Computed values

compound, symmetry, system, theory, remark, shortest Cr nearest-neighbour distance [Å], longest Cr bond length in the first coordination shell [Å]
Sc2Cr2CSi2, C2/m, -, DFT-r2SCAN, -, 1.877, 1.877
CrPTe₃, C2/m, -, rev-vdW-DF2, -, 2.712, 2.715
C₃H₆CrN₂O₆, P2₁/m, at 2 GPa, r²SCAN+rVV10, doubtful: two programs disagree under rVV10, 1.561, 1.561